Computed values

At the HSEsol level, AgMg₂InTe₄ (I4̄, no. 82) shows a calculated smallest valence-to-conduction band separation at the same k-point of 1.87 eV, a density of 4.90 g/cm^3 and a formation energy ΔE_cp relative to the most competing phases of 11 meV per atom.
According to HSE06, CsB₂F₇ (C2, no. 5) has a calculated smallest valence-to-conduction band separation at the same k-point of 9.93 eV, a density of 2.41 g/cm^3 and a formation energy ΔE_cp relative to the most competing phases of 4 meV per atom.
At the r²SCAN level, HfB₂O₅ (Pnnm, no. 58) shows a calculated smallest valence-to-conduction band separation at the same k-point of 3.86 eV.
At the r²SCAN+rVV10 level, SiF₃ (P2₁/c, no. 14) shows a calculated smallest valence-to-conduction band separation at the same k-point of 7.24 eV.